Compound, Space group, Method, Remark, Top optical phonon [cm-1]
Nb4Ru5Co, C2/m, PET-OMat-S (machine-learned potential), without LO-TO splitting, 245
Pt7SnSb2, I4/mmm, PET-OMat-S (machine-learned potential), without LO-TO splitting, 202